Crystal & System & Theory & C–O distance (4th nearest O atom) [Å] & C–O stretching force constant for the 4th nearest O atom [eV/Å²] & C–O distance (5th nearest O atom) [Å] & C–O stretching force constant for the 5th nearest O atom [eV/Å²] & C–O distance (6th nearest O atom) [Å] & C–O stretching force constant for the 6th nearest O atom [eV/Å²] \\
\hline
α-Al2O3 & C replacing Al (CAl), in the q = -1 charge state & HSE & 2.23 & 0.9 & 2.34 & 0.9 & 2.61 & 1.2 \\